Computed values

Compound & Symmetry & Case & Functional & Remark & Result \\
\hline
Al2 Ca1 Te4 & P4/nbm, No. 125 & (100) surface, 12.0 Å thick & HSE & - & average nearest-neighbor distance ⟨d$_{NN}$⟩ 2.723 Å; separation of the film's two opposite outermost atomic planes 11.13 Å; shortest interatomic distance 2.608 Å \\
Cr5BSi3 & P63/mcm & Ti substituting for Cr (8-fold site), 1 in 20 & r²SCAN & - & electronic DOS in a window of about ±0.4 eV centered on the Fermi energy 0.627 states/eV per atom; near-E$_F$ spin polarization 11.82 %; highest spin magnetic moment among all atomic sites 1.288 μB \\
Au1 O8 Rb1 S2 & P$\bar{1}$, No. 2 & neutral interstitial hydrogen atom, 36-atom cell, chemical potentials of the pure elements & GGA-PBEsol & - & E$_{form}$ -0.3 eV \\
SrMoF6 & Fm-3m & neutral Sr vacancy, 32-atom cell, from the pure elements & TM & doubtful: it includes the strain energy of another functional's geometry & E$_{form}$ 6.6 eV \\
Nb2 Ni1 Pt1 & P4/mmm, No. 123 & zinc dopant on a nickel site, on 1 of 8 sublattice sites & PET-OMat-S (machine-learned potential) & - & substitutional energy 0.2 eV \\
P1 Rh1 Ti1 & P$\bar{6}$2m, No. 189 & (10$\bar{1}$0) surface, 16.2 Å thick & vdW-DF-cx & doubtful: it includes the strain energy of another functional's geometry & surface formation energy 2.8 J/m2 \\
Ca4 Ga2 In2 N1 P3 & I4mm, No. 107 & - & GGA-PBEsol & - & formation energy per atom -0.7 eV atom⁻¹ \\
Mo1 Re1 S2 Te2 & P3m1, No. 156 & niobium dopant on a rhenium site (site 1 of 2), on 1 of 6 sublattice sites & r²SCAN+D3(BJ) & - & length of lattice vector a 3.341 Å; lattice constant c 26.41 Å; ⟨d⟩ from the doped site to its 3 NNs 2.465 Å; atomic volume change ΔΩ/Ω$_0$ 0.933 % \\